Computed values

At the DFT-PBE level, D022 TiAl3 in I4/mmm shows a density of states within about 0.2 eV of the Fermi level of 0.444 states/eV per atom, a mean Fermi velocity of 4.568 10⁵ m/s, a shear modulus (Hill average) of 87.08 GPa, a Young's modulus (Hill average) of 205.1 GPa, an elastic constant C11 of 193.2 GPa and an elastic constant C12 of 84.67 GPa. In experiments on TiAl3 (I4/mmm), the shear modulus is 93 GPa (tI8, polycrystal, average of single-crystal constants), the Young's modulus is 215 GPa, the C11 is 217.7 GPa (tetragonal, single crystal) and the C12 is 57.7 GPa (tetragonal, single crystal).
At the DFT (LDA) level, BiPt in #194 (lattice fixed to that of MnBi) shows a density of states within about 0.2 eV of the Fermi level of 0.445 states/eV per atom and a mean Fermi velocity of 8.932 10⁵ m/s.
At the DFT-PBE level, V2Te3 in #148 (under biaxial strain of +1% in the (0001) plane) shows a density of states within about 0.2 eV of the Fermi level of 0.996 states/eV per atom, a spin polarisation near the Fermi level of 91.44 %, a largest spin moment on one atom of 2.048 μB, an energy relative to the unstrained cell of 1.170 meV/atom and a mean in-plane stress, positive in tension of 0.795 GPa.
At the DFT-PBE level, Al3CuNi in #156 shows a density of states within about 0.2 eV of the Fermi level of 0.203 states/eV per atom.
According to WC, AlTi3C in #221 has a density of states within about 0.2 eV of the Fermi level of 0.585 states/eV per atom.
At the DFT (LDA) level, AgZn in Pm-3m (on the lattice of CuZn) shows a density of states within about 0.2 eV of the Fermi level of 0.195 states/eV per atom, a mean Fermi velocity of 15.46 10⁵ m/s, a shear modulus (Hill average) of 88.10 GPa, a Young's modulus (Hill average) of 245.5 GPa, an elastic constant C11 of 414.5 GPa and an elastic constant C12 of 367.5 GPa.
At the RPBE level, NbTaS5 in #38 shows a density of states within about 0.2 eV of the Fermi level of 0.562 states/eV per atom.
According to revPBE, Cu in #225 has a density of states within about 0.2 eV of the Fermi level of 0.298 states/eV per atom, a mean Fermi velocity of 10.89 10⁵ m/s, a Drude plasma energy (mean over directions) of 9.078 eV and a resistivity times mean free path, ρλ (mean over directions) of 6.541 10⁻¹⁶ Ω m². Measurements on Cu (Fm-3m) find a plasma energy of 9 eV (approximate, Drude plasma energy).
At the DFT-PBE level, zinc blende SnGe (ε_[111] = -1%, uniaxial) shows a density of states within about 0.2 eV of the Fermi level of 0.057 states/eV per atom, an energy relative to the unstrained cell of 0.740 meV/atom and a uniaxial stress, positive in tension of -0.782 GPa.
At the PW91 level, bcc W (under biaxial strain of -0.75% in the (110) plane) shows a density of states within about 0.2 eV of the Fermi level of 0.474 states/eV per atom, a mean Fermi velocity of 8.127 10⁵ m/s, an energy relative to the unstrained cell of 2.975 meV/atom and a mean in-plane stress, positive in tension of -3.937 GPa.
According to DFT-r2SCAN, Ti2CuAl in P4/mmm (+3.6% shear strain between [001] and [110]) has a density of states within about 0.2 eV of the Fermi level of 0.933 states/eV per atom, an energy relative to the unstrained cell of 6.256 meV/atom and a shear stress of 3.595 GPa.
According to TPSS, rutile WO2 has a density of states within about 0.2 eV of the Fermi level of 0.302 states/eV per atom.
According to DFT-PBEsol, NbMo2CN2 in #6 (under biaxial strain of -2.4% in the (001) plane) has a density of states within about 0.2 eV of the Fermi level of 0.387 states/eV per atom, an energy relative to the unstrained cell of 17.44 meV/atom and a mean in-plane stress, positive in tension of -10.41 GPa.
At the WC level, LuRh2Mn in #225 shows a density of states within about 0.2 eV of the Fermi level of 0.465 states/eV per atom, a mean Fermi velocity of 3.166 10⁵ m/s, a spin polarisation near the Fermi level of 45.34 % and a largest spin moment on one atom of 3.701 μB.
At the optB88-vdW level, FeCo4Ni in P3m1 (-0.5% biaxial strain in the (0001) plane) shows a density of states within about 0.2 eV of the Fermi level of 0.964 states/eV per atom, a spin polarisation near the Fermi level of -57.75 %, a largest spin moment on one atom of 2.315 μB, an energy relative to the unstrained cell of 0.754 meV/atom and a mean in-plane stress, positive in tension of -2.134 GPa.
According to DFT (LDA), Ge2Ga2Te5 in #164 (under biaxial strain of +2.4% in the (0001) plane) (remark: doubtful) has a density of states within about 0.2 eV of the Fermi level of 0.385 states/eV per atom and an energy relative to the unstrained cell of 7.396 meV/atom.
According to DFT-PBE, WC-type NbN in #187 has a density of states within about 0.2 eV of the Fermi level of 0.114 states/eV per atom and an energy relative to the wurtzite structure of -387.2 meV/atom.
At the DFT-PBE level, fcc Al (under biaxial strain of -1% in the (001) plane) shows a density of states within about 0.2 eV of the Fermi level of 0.380 states/eV per atom, a mean Fermi velocity of 15.05 10⁵ m/s and a mean in-plane stress, positive in tension of -1.933 GPa.
At the DFT-r2SCAN level, AlB3N2Sb2 in #25 shows a density of states within about 0.2 eV of the Fermi level of 0.093 states/eV per atom.
At the LAK level, Pb3Si7 in #119 shows a density of states within about 0.2 eV of the Fermi level of 0.312 states/eV per atom.
At the LAK level, Ga4As3Bi in Pmm2 (remark: doubtful) shows a density of states within about 0.2 eV of the Fermi level of 0.005 states/eV per atom.
At the r2SCAN+D3(BJ) level, TaZrS3Te in P3m1 (at 0.5 GPa) shows a density of states within about 0.2 eV of the Fermi level of 0.525 states/eV per atom.
According to DFT-PBEsol, In6SbBi in #187 (remark: doubtful) has a density of states within about 0.2 eV of the Fermi level of 0.558 states/eV per atom.
According to DFT-PBEsol, GaV6Ge in #200 (under biaxial strain of +2% in the (001) plane) has a density of states within about 0.2 eV of the Fermi level of 1.513 states/eV per atom, a largest spin moment on one atom of 0.000 μB, an energy relative to the unstrained cell of 5.334 meV/atom and a mean in-plane stress, positive in tension of 4.514 GPa.